Simulation summary

ordered Zr0.5Ti0.5Ge0.5Si1.5 (100) in C2, thickness t = 8.7 Å
functional: MACE-MPA-0 (machine-learned potential)
surface energy γ: 1.53 J/m²

Zr-Cd compound ZrCd in P4/nmm, (001) surface plane, thickness t = 8.9 Å
functional: r2SCAN+SOC
surface energy γ: 2.29 J/m²

Nb-Ni-Cu-Al compound NbNiCuAl in F-43m, (110) surface plane, thickness t = 4.2 Å
functional: r2SCAN+rVV10
surface energy γ: 2.22 J/m²

CaZnAs in C2/m, (110) surface, 11.6 Å film
functional: PET-MAD-S 1.6 (machine-learned potential)
surface energy γ: 1.01 J/m²

Be-Ni-Zn compound Be6NiZn in R-3m, (11-20) surface plane, thickness t = 9.2 Å
functional: HSE12
remark: doubtful: it includes the strain energy of another functional's geometry
surface energy γ: 1.86 J/m²

Ti-Al compound TiAl2 in P63/mmc, (10-10) surface plane, thickness t = 4.4 Å
functional: PET-OMAD-S (machine-learned potential)
surface energy γ: 1.58 J/m²

ScNi2Al2 in P4/nmm, (100) surface, 7.6 Å film
functional: r2SCAN+rVV10
surface energy γ: 1.86 J/m²

titanium niobium silicide TiNbSi4 in C2/m, (110) surface plane, thickness t = 10.2 Å
functional: HSEsol
remark: doubtful: it includes the strain energy of another functional's geometry
surface energy γ: 2.02 J/m²

rubidium gallium phosphide RbGaP in C2/m, (010) surface plane, thickness t = 5.9 Å
functional: DFT-PBEsol
surface energy γ: 0.43 J/m²

Nb2Ru3In in P4/mmm, (110) surface, 4.5 Å film
functional: PET-OMAD-S (machine-learned potential)
surface energy γ: 1.79 J/m²

beryllium mercury sulfide BeHgS2 in Pna21, (100) surface plane, thickness t = 9.6 Å
functional: DFT-PBEsol
surface energy γ: 0.38 J/m²

Ti-Ta-Sn compound Ti2TaSn in P4/mmm, (110) surface plane, thickness t = 7.2 Å
functional: DFT-PBEsol
surface energy γ: 1.80 J/m²

ordered Mg0.2Zn0.8S0.8Te0.2 (11-20) in R3m, thickness t = 5.9 Å
functional: PET-MAD-S 1.6 (machine-learned potential)
surface energy γ: 0.46 J/m²

Fr5Br2I3 in C2/m, (110) surface, 15.2 Å film
functional: PET-MAD-S 1.6+D3(BJ) (machine-learned potential)
surface energy γ: 0.21 J/m²

Mg-In-Sn compound Mg7InSn2 in I4/mmm, (100) surface plane, thickness t = 7.2 Å
functional: MS-B86bl
remark: doubtful: it includes the strain energy of another functional's geometry
surface energy γ: 0.59 J/m²

Sc2BiS in R-3m, (11-20) surface, 7.6 Å film
functional: DFT-PBEsol
surface energy γ: 0.98 J/m²

Ca2 F2 S1 (10-11) in P-3m1, thickness t = 9.0 Å
functional: PET-MAD-S 1.6 (machine-learned potential)
surface energy γ: 1.33 J/m²

zirconium titanium oxide Zr2TiO6 in P42/mnm, (100) surface plane, thickness t = 4.8 Å
functional: DFT-PBEsol
surface energy γ: 0.98 J/m²

Zr-Ni-Ag compound Zr4NiAg in P4/mcc, (101) surface plane, thickness t = 6.2 Å
functional: DFT-PBEsol
surface energy γ: 1.75 J/m²

Cd2 Mg1 S1 Te2 (010) in Cm, thickness t = 11.0 Å
functional: r2SCAN+D3(BJ)-ATM
surface energy γ: 0.42 J/m²

Br2 Cl4 Rb2 Ru1 (100) in I4/mmm, thickness t = 10.7 Å
functional: MACE-MPA-0 (machine-learned potential)
surface energy γ: 0.09 J/m²

Ba-Pt-Ga compound BaPtGa3 in I4mm, (100) surface plane, thickness t = 8.9 Å
functional: DFT-PBEsol
surface energy γ: 0.90 J/m²

CuMnBiSe3 in P21/m, (010) surface, 3.9 Å film
functional: r2SCAN+rVV10
remark: not the ground state; doubtful: it includes the strain energy of another functional's geometry
surface energy γ: 0.35 J/m²

Hf-Ru-Ni compound Hf3Ru2Ni in P4/mmm, (110) surface plane, thickness t = 9.0 Å
functional: SevenNet-0 (machine-learned potential)
surface energy γ: 1.52 J/m²

Sc2Te3 in Fddd, (001) surface, 12.2 Å film
functional: r2SCAN+rVV10+SOC
remark: doubtful: it includes the strain energy of another functional's geometry
surface energy γ: 0.49 J/m²

SrW2O6 in C2/m, (010) surface, 17.6 Å film
functional: r2SCAN+rVV10
surface energy γ: 1.20 J/m²

hafnium aluminum phosphide Hf4AlP in P4/mcc, (101) surface plane, thickness t = 4.1 Å
functional: DFT-PBEsol
surface energy γ: 2.03 J/m²

ordered SnS0.5SeTe0.5 (110) in Imm2, thickness t = 5.4 Å
functional: DFT (r2SCAN)
remark: doubtful: it includes the strain energy of another functional's geometry
surface energy γ: 0.25 J/m²

γ′-trinickel aluminide (311), thickness t = 4.2 Å
functional: HSEsol
remark: doubtful: it includes the strain energy of another functional's geometry
surface energy γ: 2.51 J/m²

rock-salt gallium monotelluride (001), thickness t = 14.5 Å
functional: hybrid DFT (HSE06)
remark: doubtful: it includes the strain energy of another functional's geometry
surface energy γ: 0.22 J/m²

Pd (palladium) in R-3m, (0001) surface plane, thickness t = 13.6 Å
functional: HSEsol
remark: doubtful: it includes the strain energy of another functional's geometry
surface energy γ: 1.47 J/m²
measured: Pd (fcc, Fm-3m): mean surface energy 2.1 J/m²

HfNiGa in P-62m, (10-10) surface, 5.9 Å film
functional: DFT (r2SCAN)
surface energy γ: 2.42 J/m²